First-principles data

Tricarbonyl(1,3-cyclohexadiene)ruthenium adsorbed on a full inhibitor layer of acetic acid (bound by AcOH → C2H3O2* + ½ H2; 6.7 per nm²), less one molecule per cell, on Cu (111), bare (1.48 nm² cell, gas at 10 Pa) was studied in transition-state theory on rev-vdW-DF2//r²SCAN+rVV10 (remark: not checked against measurements; with estimated vibrations), where its log10 θeq of the intact molecule at 250 °C, neglecting reactions equals -9.8. The reaction O-H* + Ru(EtCp)2 → O-Ru(EtCp)* + EtCpH (Ru(EtCp)2 = bis(ethylcyclopentadienyl)ruthenium) on rutile SnO₂(110) bearing 4.7 on-top (terminal) OH and 4.7 bridging OH per square nanometre (1.29 nm² cell) was studied in r²SCAN+rVV10 (remark: sensitive to the slab's thickness), where its Bader charge of the reacting Ru atom at the transition state equals 0.84 e. Within transition-state theory on optB88-vdW//r²SCAN+rVV10, the reaction MoOF3* + H2 → MoHF3(OH)* on disordered RuO2 layer on Ru(0001), with 3.8 OH per nm² (a model of ruthenium's native oxide), carrying the product of O-H* + MoOF4 → O-MoOF3* + HF (1.57 nm² cell, gas at 10 Pa) (remark: not checked against measurements; its electronic state is in doubt; one patch of a glass that a learned potential made; the product can fall back, so it assumes a further step that takes 1 s; with estimated vibrations) is found to have a log10(r_net / s⁻¹) per site at 150 °C, competing reactions neglected of -24.7, a log10(r_net / s⁻¹) per site at 250 °C, competing reactions neglected of -22.2, a log10(r_net / s⁻¹) per site at 350 °C, competing reactions neglected of -20.6 and a log10(r_net / s⁻¹) per site at 450 °C, competing reactions neglected of -19.4. The reaction [C6H5FN]* + MoCl5 → Cl* + [C6H5FN]MoCl4 at a full inhibitor layer of FC6H4NH2 (bound by FC6H4NH2 + OH* → C6H5NF* + H2O; 3.6 per nm²) on amorphous Al₂O₃ film surface with an areal OH density of 7.2/nm² (1.11 nm² cell, gas at 10 Pa) was studied in transition-state theory on HSE06-D3(BJ)//r²SCAN+rVV10 (remark: not checked against measurements; from a constrained structure, not a true saddle; in the adsorbed product the ligand only bridges to the surface; one patch of a glass that a learned potential made; the adsorbed precursor is ionized, so this holds only at about one per cell; the constraint may raise the top; the slab has a lower form; with estimated vibrations), where its log10(r_net / s⁻¹) per site at 250 °C, competing reactions neglected equals -8.2, its log10(r_net / s⁻¹) per site at 400 °C, competing reactions neglected equals -6.8 and its log10(r_net / s⁻¹) per site at 550 °C, competing reactions neglected equals -6.0. The reaction HfCl4 → HfCl3* + Cl* at a full inhibitor layer of imidazole (bound by imidazole + OH* → C3H3N2* + H2O; 3.3 per nm²) on amorphous HfO2 with 6.7 OH per nm² (1.19 nm² cell) was studied in optB88-vdW//r²SCAN+rVV10 (remark: not checked against measurements; one patch of a glass that a learned potential made), where its reaction energy from the separated reactants to the adsorbed products equals -1.76 eV. Within transition-state theory on r²SCAN+rVV10, the reaction NiCp2 → Ni(C5H5)* + C5H5* (NiCp2 = bis(cyclopentadienyl)nickel) at a full inhibitor layer of aniline (bound by aniline → C6H6N* + ½ H2; 4.5 per nm²) on clean TiN(100) surface (1.78 nm² cell, gas at 10 Pa) (remark: not checked against measurements; from a constrained structure, not a true saddle; its electronic state is in doubt; the final products' energy is unknown; with estimated vibrations) is found to have a log10(r_net / s⁻¹) per site at 150 °C, competing reactions neglected of -89.1, a log10(r_net / s⁻¹) per site at 250 °C, competing reactions neglected of -72.0 and a log10(r_net / s⁻¹) per site at 350 °C, competing reactions neglected of -60.4. Within transition-state theory on rev-vdW-DF2//r²SCAN+rVV10, the reaction Hf(NMe2)4 → C8H23HfN4* + H* (by C-H scission; Hf(NMe2)4 = tetrakis(dimethylamido)hafnium) at a full inhibitor layer of (dimethylamino)trimethylsilane (bound by SiMe3(NMe2) → SiC5H14N* + ½ H2; 2.2 per nm²), less one molecule per cell, on bare Ru(10-10) (0.92 nm² cell, gas at 10 Pa) (remark: not checked against measurements; assumes that the H is carried off; crowded by its periodic images; its electronic state is in doubt; r2SCAN+rVV10's magnetism here may be an artefact; with estimated vibrations) is found to have a log10(r_net / s⁻¹) per site at 150 °C, competing reactions neglected of 1.6, a log10(r_net / s⁻¹) per site at 250 °C, competing reactions neglected of -0.1 and a log10(r_net / s⁻¹) per site at 350 °C, competing reactions neglected of -1.1. Within transition-state theory on rev-vdW-DF2//r²SCAN+rVV10, HfCl4 adsorbed on a full inhibitor layer of butanethiol (bound by BuSH → C4H9S* + ½ H2; 5.0 per nm²) on Mo(110), with half a layer of O in threefold hollows (2×1) (1.82 nm² cell) (remark: not checked against measurements; with estimated vibrations) is found to have a log10 of the rate coefficient for molecular desorption in s⁻¹ at 150 °C of 12.7. Within rev-vdW-DF2//r²SCAN+rVV10, the reaction C3H7O* → C3H6O + H* at a full inhibitor layer of isopropanol (bound by iPrOH → C3H7O* + ½ H2; 4.0 per nm²) on W (110), bare (1.48 nm² cell) (remark: r2SCAN+rVV10 missed its lab check on layers' densities and losses) is found to have a reaction barrier of 0.94 eV, a reaction energy to the adsorbed products of 0.30 eV, an energy of reaction to the separated products of 1.56 eV and a ΔE_des (gaseous product) of 1.26 eV. Tricarbonyl(trimethylenemethane)ruthenium adsorbed on a full inhibitor layer of pinacolborane (bound by HBpin + H* → BC6H12O2* + H2; 1.7 per nm²) on NH₂/NH-terminated amorphous Si₃N₄ (4.3 NH₂/nm², 4.3 NH/nm²) (1.16 nm² cell, gas at 10 Pa) was studied in transition-state theory on ωB97M-V//r²SCAN+rVV10 (remark: not checked against measurements; one patch of a glass that a learned potential made; the slab has a lower form; with estimated vibrations), where its log10 θeq of the intact molecule at 250 °C, neglecting reactions equals -8.3. The initial uptake of GeCl4 with no inhibitor on Si(110) surface with a single H on each top-layer Si atom versus an amorphous SiO₂ surface with 4.1 OH per nm² (precursor at 10 Pa) was studied in transition-state theory on HSE06-D3(BJ)//r²SCAN+rVV10 (no better than guessing on published processes) (remark: r2SCAN+rVV10 missed its lab check on sticking probabilities; first steps on ideal surfaces, not a film's selectivity; one patch of a glass that a learned potential made; the limits are for a further step that takes 1 s or no time; the reference surface relaxed to a lower form; the slab has a lower form; this approach missed its lab check on selectivity; uptake on SiO2 may be too high), where its lower limit of log10 of the uptake rate on Si(110) terminated with H divided by that on SiO₂ at 400 °C equals -11.1, its lower limit of log10 of the uptake rate on Si(110) terminated with H divided by that on SiO₂ at 500 °C equals -9.6, its lower limit of log10 of the uptake rate on Si(110) terminated with H divided by that on SiO₂ at 600 °C equals -8.4, its upper limit of log10[r(Si(110)-H)/r(SiO₂)] at 400 °C equals -6.7, its upper limit of log10[r(Si(110)-H)/r(SiO₂)] at 500 °C equals -5.7 and its upper limit of log10[r(Si(110)-H)/r(SiO₂)] at 600 °C equals -5.0. Within transition-state theory on optB88-vdW//r²SCAN+rVV10, the reaction O-H* + Co(iPr-amd)2 → O-Co(iPr-amd)* + HiPr-amd (Co(iPr-amd)2 = bis(N,N'-diisopropylacetamidinato)cobalt) on amorphous SiO2 with 4.1 OH per nm² (1.45 nm² cell, gas at 10 Pa) (remark: r2SCAN+rVV10 missed its lab check on sticking probabilities; from a constrained structure, not a true saddle; one patch of a glass that a learned potential made; the slab has a lower form; with estimated vibrations) is found to have an Arrhenius activation energy of the reaction from the adsorbed state at 250 °C of 0.62 eV, a log k (base 10, k in s⁻¹) for the surface reaction from the adsorbed state at 250 °C of 3.3 and a lg of the reactive collision probability at the surface at 250 °C of -0.8.